DFT results

We ran r2SCAN meta-GGA on Y5Co2Pd (I4/mcm) and found that its net magnetic moment μ is 0.00 Bohr magnetons per atom. We ran r2SCAN+U+rVV10 on FeNF2 (C2/m) and found that its effective mass of electrons in the layer plane is 9.0 m_e, its electron DOS effective mass is 13 m_e, its NC (300 K) is 1.2e+21 per cm³, its E(next same-spin CB) − E(lowest CB) is 0.00 eV, its energy of the opposite-spin conduction band minimum above the CBM is 0.07 eV and its effective mass (holes) is 17 m_e. When Cu2HgS (I-42d) is calculated with r2SCAN meta-GGA, the ΔHf is -0.09 eV per atom. We ran r2SCAN meta-GGA on BaMgInSn2 (I-4m2) and found that its minimum In–Sn interatomic distance is 2.98 Å, its minimum Mg–Sn interatomic distance is 2.98 Å and its minimum Ba–Sn interatomic distance is 3.72 Å.